Simulation summary

Formula & System & Theory & Remark & Core-level Rh 3d5/2 binding energy (from the Fermi level, calibrated to one measured line) [eV] & Core-level Rh 3d5/2 binding-energy shift (relative to the substrate's own line) [eV] \\
\hline
bare Rh(111) & surface Rh atom (bonded to 9 Rh, and to Al of the adsorbate; level with the adsorbate-free surface's top heavy atom) beside reacted AlHMe2 (split into C2H6Al (on Rh) and H (on Rh)), coverage 1.01 per nm² & RPBE ΔSCF on r²SCAN+rVV10 geometries & its lab check passed, but had no case like this; other products may be lower & 306.83 & -0.39 \\